Computed values

MACE-MPA-0 (machine-learned potential) predicts that Ag1 Al1 Ir1 Mg1 [F-43m, cubic] (in the MgIrRhAl lattice) has a frequency of the lowest Γ-point optical mode (negative values denote imaginary frequencies) of 139.2 cm-1.

HSE06+D3(BJ) predicts that Mo3 Nb1 S4 Se2 Te2 [P3m1, trigonal] has an average DOS within approximately ±0.4 eV of the Fermi level of 0.249 states/eV per atom.

r2SCAN+D3(BJ)-ATM predicts that Cs1 Rb1 Se1 Zn1 [F-43m, cubic] has a theoretical Eg of 2.01 eV.

DFT (PBEsol) gives C1 Nb1 Ru1 Zr1 [P6₃mc, hexagonal] a bulk modulus of 222 GPa.

r2SCAN+SOC gives Ge2 Ru1 [C2/m, monoclinic] (at p = 15 GPa) (remark: doubtful: the average over energy may be far from the value at the Fermi level itself, and can even change the other way) an average DOS within approximately ±0.2 eV of the Fermi level of 0.155 states/eV per atom.

r2SCAN meta-GGA gives Hf1 Pt1 S6 Sn1 [P3m1, trigonal] a theoretical Eg of 1.04 eV.

HSE06 hybrid DFT gives Ag1 Ga1 Mg2 Te4 [I-42m, tetragonal] (remark: without LO-TO splitting) a highest Γ-point phonon frequency of 259 cm-1.

r2SCAN+SOC predicts that HfPtPdCu [I-4m2] (+0.8% biaxial strain in the (001) plane) has an average DOS within approximately ±0.2 eV of the Fermi level of 0.354 states/eV per atom, an average Fermi velocity of 5.688 10⁵ m/s, a strain energy of 1.554 meV per atom and a half-trace of the in-plane stress tensor (compression negative) of 1.970 GPa.

LC-ωPBE predicts that SnGeBi2Te5 [R3m] has a theoretical smallest direct gap of 3.450 eV.

MACE-MPA-0 (machine-learned potential) predicts that RuRh4Al5 [P4/mmm] has a frequency of the lowest Γ-point optical mode (negative values denote imaginary frequencies) of 78.72 cm-1.

HSEsol+SOC predicts that C2 Si2 Ta3 V1 [Pm, monoclinic] has a V/N of 12.9 Å³/atom.

TPSS predicts that Cu1 Ir1 W2 [I4/mmm, tetragonal] (remark: doubtful: it includes the strain energy of another functional's geometry) has a ΔEf of 0.16 eV atom⁻¹.